DFT results

clean (110) surface of molybdenum, reaction Ru(tmm)(CO)3 → Ru(tmm)(CO)2* + CO* (Ru(tmm)(CO)3 = tricarbonyl(trimethylenemethane)ruthenium) at a full inhibitor layer of bis(dimethylamino)dimethylsilane (bound by SiMe2(NMe2)2 → SiC6H17N2* + ½ H2; 2.0 per nm²), less one molecule per cell,, 1.54 nm² cell | r2SCAN+rVV10 (remark: an unconfirmed saddle; the inhibitors move aside, over an unknown barrier) | length of the reacting Ru–C bond in the transition-state structure: 2.78 Å | length of the reacting Ru–Mo bond in the transition-state structure: 2.54 Å | length of the reacting C–Mo bond in the transition-state structure: 2.01 Å
bare Ru(0001), reaction Ru(dmbd)(CO)3 → Ru(dmbd)(CO)2* + CO* (Ru(dmbd)(CO)3 = tricarbonyl(2,3-dimethylbutadiene)ruthenium) at a full inhibitor layer of butanal (bound by butanal → C4H7O* + ½ H2; 3.8 per nm²), 1.57 nm² cell | r2SCAN+rVV10 (remark: an unconfirmed saddle; the inhibitors move aside, over an unknown barrier) | shorter of the two Ru-C distances involved in the reaction at the transition state: 2.11 Å | reacting Ru-C distance at the transition state (longer of two): 2.61 Å